barium chromium antimonide BaCrSb$_2$ in I4/mmm, no. 139
functional: GGA-PBE
remark: not the ground state
total magnetic moment per atom: 0.99 μB/atom